optB88-vdW//r²SCAN+rVV10 run on clean TiN(100) surface, reaction MoO2(acac)2 → C10H13MoO6* + H* (by C-H scission, on the surface's metal atoms; MoO2(acac)2 = bis(acetylacetonato)dioxomolybdenum) at a full inhibitor layer of butanethiol (bound by BuSH → C4H9S* + ½ H2; 5.6 per nm²), 1.78 nm² periodic slab model (remark: not checked against measurements; from a constrained structure, not a true saddle; the reference layer relaxed to a lower form) finished: E_TS relative to the separated reactants = 3.46 eV, increase in TS energy caused by the inhibitor, relative to the uninhibited surface, each at its best site = 7.29 eV
rev-vdW-DF2//r²SCAN+rVV10 run on bare Mo(110) surface, (tert-butylimido)tris(dimethylamido)tantalum adsorbed on a full inhibitor layer of (dimethylamino)trimethylsilane (bound by SiMe3(NMe2) → SiC5H14N* + ½ H2; 2.0 per nm²), less one molecule per cell,, 1.54 nm² periodic slab model (remark: not checked against measurements) finished: molecular adsorption energy (negative if bound) = -2.24 eV
optB88-vdW//r²SCAN+rVV10 run on bare Cu(111) surface, reaction [C2H3O2]* + Hf(OiPr)4 → OiPr* + [C2H3O2]Hf(OiPr)3* (Hf(OiPr)4 = tetraisopropoxohafnium) at a full inhibitor layer of acetic acid (bound by AcOH → C2H3O2* + ½ H2; 6.7 per nm²), less one molecule per cell,, 1.48 nm² periodic slab model (remark: not checked against measurements; an unconfirmed saddle) finished: E_TS relative to the separated reactants = -0.26 eV, transition-state energy relative to the adsorbed state = 0.88 eV
transition-state theory on optB88-vdW//r²SCAN+rVV10 run on bare W(110) surface, reaction Hf(NMe2)4 → Hf(NMe2)3* + NMe2* (Hf(NMe2)4 = tetrakis(dimethylamido)hafnium) at a full inhibitor layer of phenylphosphonic acid (bound by PhPO3H2 → PC6H6O3* + ½ H2; 2.0 per nm²), cell footprint 1.48 nm², gas pressure set to 10 Pa (remark: not checked against measurements; from a constrained structure, not a true saddle; with estimated vibrations) finished: log10[k(250 °C)/s⁻¹] for the adsorbed precursor state reacting = -15.5